First-principles data

## SrHfSb2 [R-3m], (11-20) surface, 6.3 Å film
DFT-PBEsol results
work function Φ: 3.66 eV

## WRh3 [P63/mmc], (10-11) surface, 6.4 Å film
DFT-r2SCAN results
work function Φ: 4.63 eV

## ThAu2In [Fm-3m], (110) surface, 10.0 Å film
DFT-PBEsol results
work function Φ: 4.02 eV

## TiMoAl2 [Imm2], (010) surface, 12.6 Å film
DFT-r2SCAN results
work function Φ: 4.32 eV

## BaPtBi (11-20) surface [P63/mmc], 9.4 Å film
DFT-PBEsol results
work function Φ: 3.62 eV

## LiTiTe2 (10-10) surface [P-3m1], 10.1 Å film
BEEF-vdW results
work function Φ: 4.76 eV

## MoZn3 (0001) surface [P63/mmc], 11.1 Å film
HSEsol results
work function Φ: 4.58 eV

## Co2TlSe2 (101) surface [I4/mmm], 3.6 Å film
BEEF-vdW results
work function Φ: 4.61 eV